Calculations on MoAl12 (space group Im-3) with r2SCAN yield a density of 3.26 g/cm³, an energy above competing phases of 15 meV/atom, a cohesive energy of 3.86 eV/atom and a states at Fermi level of 0.27 per eV per atom. Experimentally, MoAl12 (Im-3) has a density of 3.28 g/cm³ (pycnometric).